First-principles data

When Na substituting for Sr in SrAl4O7 [C2/c] (1 in 4) is calculated with WC (remark: doubtful: it includes the strain energy of another functional's geometry), the substitutional energy is 5.46 eV.